Formula, Symmetry, Case, Method, Result
AuNiPdSn, "P3m1, #156", "-3% biaxial strain parallel to (11-20), zero out-of-plane strain", PBEsol, nearest-neighbor distance averaged over all atoms 2.461 Å; shortest center-to-vertex distance in the Au coordination polyhedron 2.459 Å; longest Au–X distance (X = first-shell neighbor) 2.764 Å
Lu2InGaO6, P-3m1, -, HSE06, calculated electronic band gap 2.79 eV
Ti4Al2CO, "P-3m1, #164", -, PBEsol, density of states at the Fermi energy 0.391 states/eV per atom
LaSn2Ge2, "P-3m1, #164", -, PBEsol, E_form -0.34 eV atom⁻¹